Simulation summary

PBEsol gives layered hexagonal GaN alloyed with Zn and Sn (12.5% and 12.5% of the cation sublattice, respectively), flat layers imposed (no applied stress, one SQS realization with cell contents Ga₃₆Zn₆Sn₆N₄₈) (remark: not checked against measurements) an energy difference from the wurtzite phase, E − E_wurtzite of 383.3 meV per formula unit.